* CoO₆Sc₂Sn (space group R3), P-for-O substitution (site 1 of 2), sublattice concentration 1/24: r2SCAN+rVV10 (remark: doubtful: it includes the strain energy of another functional's geometry) energy of substitution 6.76 eV
* Cu₂GeTe₃ (space group Cc), Pb-for-Ge substitution, sublattice concentration 1/6: DFT-HSE06 energy of substitution 0.19 eV
* Al₂LaSiZn (space group I4mm), Sr-for-La substitution, sublattice concentration 1/9: DFT-HSE06 energy of substitution 0.90 eV
* Al₄BGaN₆ (space group P3), C-for-N substitution (site 1 of 4), sublattice concentration 1/18: DFT-HSE06 (remark: doubtful: it includes the strain energy of another functional's geometry) energy of substitution 5.11 eV
* AgS₂SeY₄ (space group P2/m), Br-for-S substitution (site 2 of 2), sublattice concentration 1/8: DFT (LDA) (remark: doubtful: it includes the strain energy of another functional's geometry) energy of substitution 2.21 eV
* Sc3Cu4Sn2 (space group P31m), Fe substituting for Cu (9-fold site), 1 in 12: MACE-MPA-0 (machine-learned potential) energy of substitution 1.11 eV
* AuGaZr₆ (space group Pm3̄), Zn-for-Ga substitution, sublattice concentration 1/4: DFT-HSE06 energy of substitution 0.99 eV
* KHS (space group Cmcm), P substituting for S, 1 in 8: DFT-PBEsol energy of substitution 2.81 eV